Computed values

Compound; Case; Theory; Remark; Result
imidazole adsorbed on α-cristobalite SiO2(101) with 4.9 single silanols per nm²; molecular adsorption, coverage 0.61 nm⁻²; RPBE-D3//r2SCAN+rVV10; the same calculation in r2SCAN+rVV10 missed its lab check; adsorption energy E_ads (negative = exothermic) -0.99 eV
SiMe3(OMe) adsorbed on Si(100)-(2×1), with one H on each dimer atom; molecular adsorption, coverage 0.85 nm⁻²; r2SCAN+rVV10; not checked against measurements; adsorption energy E_ads (negative = exothermic) -0.34 eV
RuCp2 adsorbed on chlorinated monoclinic HfO2(-111), with 2.3 terminal Cl and 6.9 bridging Cl per nm²; molecular adsorption, coverage 0.76 nm⁻²; rev-vdW-DF2//r2SCAN+rVV10; not checked against measurements; adsorption energy E_ads (negative = exothermic) -0.43 eV
TaI5 adsorbed on the hydroxylated α-Al2O3 (0001) surface (15.3 bridging OH nm⁻²); molecular adsorption, coverage 0.73 nm⁻²; r2SCAN+rVV10; "not checked against measurements; a bond of the surface opens"; adsorption energy E_ads (negative = exothermic) -1.53 eV
H2/Ru(10-11); -; rev-vdW-DF2; "this method missed its lab check; some starts fell apart, so it may be short-lived"; E_ads (negative if bound) -0.53 eV